Crystal, Space group, System, Functional, Remark, Result
tetragonal zirconium germanate (001) surface, No. 88, 10.5 Å film, rigid-ion Morse (force field), -, surface energy per unit area 1.44 J m⁻²
monoclinic BaNCSCl (010) surface, No. 11, 9.3 Å film, HSE06@PBE, -, electron affinity 1.17 eV
ZnO, Imm2, "N substituting for O, under -4.5% of biaxial strain in the (110) plane, 25% N", PBEsol, doubtful, net spin magnetic moment per cell 0.221 Bohr magnetons; largest atomic spin magnetic moment 0.078 Bohr magnetons
4H-lead iodide, No. 186, "2D form, 2 layers", GLLB-SC, -, hole effective mass mh* harmonically averaged over directions 2.342 m_e